Task: estimate the r²SCAN on r²SCAN+rVV10 geometries result for a C atom (bonded to 3 H, and to Ti of the surface) of intact adsorbed CH3 on bare TiN (100) substrate (coverage 0.86 per nm²).
Answer: Bader charge of C (ground state) -0.39 e

Q: What does r2SCAN give for the complex formed by Ga at the Si position and a C-on-Si antisite defect in 4H-carborundum (4H polytype, charge -1, on the Si site with 4 C at 1.89 to 1.90 Å and the Si site with 4 C at 1.88 to 1.89 Å, atom: C with 4 C at 1.63 to 1.69 Å, part of the defect)?
A: The Bader charge of C (ground state) is 0.09 e.